Computed values

theta-CuAl$_2$ (I4/mcm), Li at the Al position ($\mathrm{Li_{Al}}$), 25% Li / LDA / N(E) within ~0.4 eV of E$_F$: 0.287 states/eV per atom
orthorhombic NiYO$_3$ (001) surface, 7.7 Å film / PBEsol / ionization energy: 5.45 eV
PtNi$_3$V$_2$Si$_6$ (Fmm2) / r2SCAN / formation energy per atom: -0.37 eV per atom
Mg2VI6 (C2/m), sheet, 2 layers / HSE12 / calculated E$_g$: 4.42 eV
Ca5In (P4/mmm), neutral In interstitial, 24-atom cell, Ca-rich / r2SCAN+rVV10 / formation energy: 1.18 eV
PtNb$_2$, (101) surface slab, about 12 Å thick, with Ta for the outermost Nb / HSE12s / N(E) within ~0.2 eV of E$_F$: 0.850 states/eV per atom
SnVHfS$_6$ (Cm) / HSE06+D3(BJ) / calculated E$_g$: 0.91 eV
Ti$_3$Ni$_4$Ge$_2$SnSi (Imm2) / r2SCAN / atomic volume: 14.2 Å³ per atom